Compound	System	Theory	Remark	Electric quadrupole coupling constant C_Q of the O-17 nucleus [MHz]
amorphous InGaZnO4 (cooled at 3 K/ps)	O atom (bonded to 1 In, 1 Ga and 1 Zn; 2.83 Å from the defect) at interstitial H (charge +1; as a hydroxyl; nearest metals Zn at 2.4 Å, Zn at 2.5 Å, In at 2.6 Å, Ga at 2.9 Å and In at 3.0 Å)	HSE06 on r2SCAN geometries	such values missed their lab check; a learned potential made the glass; includes a lasting rearrangement of the glass	-5.07